Simulation summary

monoclinic BaMn(SO₄)₂ in C2/m, monoclinic by r2SCAN+SOC → magnetic anisotropy constant 0.018 MJ/m³
Heusler Fe₂TiSn by r2SCAN+SOC → magnetic anisotropy constant 0.42 MJ/m³, magnetic anisotropy energy 0.076 meV per magnetic atom
VNi4Ge in C2/m by r2SCAN+SOC → magnetic anisotropy constant 0.18 MJ/m³, magnetic anisotropy energy 0.075 meV per magnetic atom
tetragonal MgMn₂Pd₉ in P4/mmm, tetragonal by r2SCAN+SOC → magnetic anisotropy constant -0.36 MJ/m³, magnetic anisotropy energy -0.20 meV per magnetic atom
tetragonal HfMoO₄ in I4₁/amd, tetragonal by r2SCAN+SOC → magnetic anisotropy constant 0.27 MJ/m³, magnetic anisotropy energy 0.11 meV per magnetic atom, magnetic anisotropy field 1.8 T, magnetic hardness parameter 1.57, bound on the energy product 28 kJ/m³
tetragonal Ti₂FeRh₉ in P4/mmm, tetragonal by r2SCAN+SOC → magnetic anisotropy constant -0.31 MJ/m³, magnetic anisotropy energy -0.32 meV per magnetic atom
tetragonal Ni₉Pt₂Cu in P4/mmm, tetragonal by r2SCAN+SOC → magnetic anisotropy constant 1.95 MJ/m³, magnetic anisotropy energy 0.19 meV per magnetic atom, magnetic anisotropy field 7.8 T, magnetic hardness parameter 2.49, bound on the energy product 79 kJ/m³
rhombohedral BaNi₂Ir in R3̄m, rhombohedral by r2SCAN+SOC → magnetic anisotropy constant -2.47 MJ/m³, magnetic anisotropy energy -0.43 meV per magnetic atom
orthorhombic V₃Fe₄Al in Pmmm, orthorhombic by r2SCAN+SOC → magnetic anisotropy constant 0.050 MJ/m³, magnetic anisotropy energy 0.0045 meV per magnetic atom
monoclinic Zr₂CoPd in C2/m, monoclinic by r2SCAN+SOC → magnetic anisotropy constant 0.019 MJ/m³, magnetic anisotropy energy 0.0083 meV per magnetic atom
cubic MgCo₂Ge in Fm3̄m, cubic by r2SCAN+SOC → magnetic anisotropy constant 0.34 MJ/m³, magnetic anisotropy energy 0.052 meV per magnetic atom
Fe3Ni2 in Immm by r2SCAN+SOC → magnetic anisotropy constant 0.061 MJ/m³, magnetic anisotropy energy 0.0044 meV per magnetic atom, magnetic anisotropy field 0.074 T, magnetic hardness parameter 0.13, bound on the energy product 118 kJ/m³ [experimental value: Ni0.4Fe0.6 (alloy, Fm-3m): magnetic anisotropy constant 0.001 MJ/m³ (single crystal, 298 K, nominal composition)]
VPdSi in Pnma by r2SCAN+SOC → magnetic anisotropy constant 0.13 MJ/m³, magnetic anisotropy energy 0.036 meV per magnetic atom
Co2RuIr2 in C2/m by r2SCAN+SOC → magnetic anisotropy constant 5.96 MJ/m³, magnetic anisotropy energy 1.2 meV per magnetic atom
tetragonal NbNi₁₂Al₃ in P4/mmm, tetragonal by r2SCAN+SOC → magnetic anisotropy constant 0.13 MJ/m³, magnetic anisotropy energy 0.029 meV per magnetic atom
monoclinic Co₃NiAs₄ in Pm, monoclinic by r2SCAN+SOC → magnetic anisotropy constant 0.12 MJ/m³, magnetic anisotropy energy 0.026 meV per magnetic atom, magnetic anisotropy field 1.4 T, magnetic hardness parameter 1.81, bound on the energy product 9 kJ/m³
orthorhombic Cr₃Ir₅ in Amm2, orthorhombic by r2SCAN+SOC → magnetic anisotropy constant 0.82 MJ/m³, magnetic anisotropy energy 0.19 meV per magnetic atom
Co5Ni in P-62m by r2SCAN+SOC → magnetic anisotropy constant -0.47 MJ/m³, magnetic anisotropy energy -0.031 meV per magnetic atom
orthorhombic BaSr₂Fe₂N₄ in Immm, orthorhombic by r2SCAN+SOC → magnetic anisotropy constant 0.074 MJ/m³, magnetic anisotropy energy 0.039 meV per magnetic atom
cubic Ra₂AcOsO₆ in Fm3̄m, cubic by r2SCAN+SOC → magnetic anisotropy constant 0.68 MJ/m³, magnetic anisotropy energy 0.72 meV per magnetic atom
tetragonal Ti₂FeNiPd₂Al₂ in P4̄m2, tetragonal by r2SCAN+SOC → magnetic anisotropy constant 0.081 MJ/m³, magnetic anisotropy energy 0.056 meV per magnetic atom
tetragonal K₅CoPoO₂ in P4/mmm, tetragonal by r2SCAN+SOC → magnetic anisotropy constant -0.47 MJ/m³, magnetic anisotropy energy -0.76 meV per magnetic atom
orthorhombic Cr₂NiIr in Pmm2, orthorhombic by r2SCAN+SOC → magnetic anisotropy constant 8.25 MJ/m³, magnetic anisotropy energy 1.3 meV per magnetic atom
σ-phase V₂Co by r2SCAN+SOC → magnetic anisotropy constant -0.26 MJ/m³, magnetic anisotropy energy -0.058 meV per magnetic atom